Computed values

crystal	theory	remark	reaction energy (each species adsorbed separately) [eV]
elementary step cyclo[CH2CH2CH2CH2CH2]* → cyclo[CH2CH2CH2CH2CH]* + H* on the Al/Cu-terminated θ-CuAl2(101) surface	rev-vdW-DF2	not checked against measurements	0.21